Computed values

* ordered Ta0.625Nb0.375W (Cmm2, no. 35): DFT-HSE06 density of states within about 0.4 eV of the Fermi level 0.667 states/eV per atom, shear modulus (Hill average) 71.97 GPa, Young's modulus (Hill average) 197.6 GPa, Poisson's ratio (Hill average) 0.372
* MgLaPd4In2 (R-3m, no. 166), (11-20) facet, 4.5 Å thick film: DFT (LDA) density of states within about 0.2 eV of the Fermi level 0.476 states/eV per atom
* Y4SiSeS2 (P2/m, no. 10): PET-OMat-S (machine-learned potential) energy of formation -1.71 eV per atom
* Mg2Sn2GeO8 (C2/m, no. 12), gallium at the tin position (Ga_Sn), 1/4 substitution: PBE0 calculated gap between filled and empty levels 2.822 eV, net spin moment of the cell 1 μB, largest spin moment on one atom 0.782 μB
* CdRh2O4 (Fd-3m), neutral Rh vacancy, 28-atom cell: mTASK net spin moment of the cell 1 μB, largest spin moment on one atom 0.363 μB
* MgZr (P4/nmm), (110) surface, 10.8 Å film: DFT-HSE06 density of states within about 0.2 eV of the Fermi level 0.847 states/eV per atom
* KNa2YBrCl5 (P1, no. 1): vdW-DF-C09 (remark: doubtful) hole mass (harmonic mean over directions) 3.958 m_e
* Cd5Zn5S8Se2 (Cm, no. 8), neutral missing selenium atom (V_Se) (site 1 of 2), 40-atom supercell: DFT-HSE06 calculated widest gap near the Fermi level 2.162 eV, calculated gap between filled and empty levels 2.162 eV
* famatinite-type In0.25Ga0.75N: DFT-PBEsol volume 12.3 Å³ per atom
* La4RhPd (P4/mcc, no. 124), (101) facet, 9.5 Å thick film: DFT-PBEsol work function 2.79 eV
* cubic indium oxide: optB88-vdW (remark: doubtful: it includes the strain energy of another functional's geometry) energy of formation -1.80 eV per atom [measured: formation enthalpy = -930.9 kJ/mol (298 K)]
* MnFe2CoPt2 (P4mm, no. 99): DFT-PBEsol (remark: doubtful) density of states within about 0.2 eV of the Fermi level 1.140 states/eV per atom, spin polarisation near the Fermi level -27.34 %, largest spin moment on one atom 2.751 μB